Simulation summary

[HSE06] diamond cubic silicon, Te–Al complex (Te_Si–Al_Si), charge 0, spin 1/2, about C3v symmetry, nucleus: Si with 4 Si at 2.36 Å, 4.26 Å from the atom with the most spin, mean of 3 alike (remark: the cell is far too small for this state; rough, as it's sensitive to the k-mesh; the isotropic part lacks core polarization): ²⁹Si a_iso = -13.2 MHz, anisotropic ²⁹Si hyperfine constant b (A∥ = a + 2b) = 0.10 MHz
[PBEsol on HSE06 geometries] 4H-silicon carbide in No. 186, substitutional vanadium impurity at the Si site next to a substitutional S impurity at the C site, 4H polytype, charge 0, spin 3/2, on the quasi-cubic site of C and the quasi-cubic site of Si, about Cs symmetry, nucleus: Si with 4 C at 1.83 to 1.93 Å, 2.68 Å from the atom with the most spin (remark: the isotropic part lacks core polarization): ²⁹Si a_iso = -10.9 MHz, anisotropic ²⁹Si hyperfine constant b (A∥ = a + 2b) = -0.60 MHz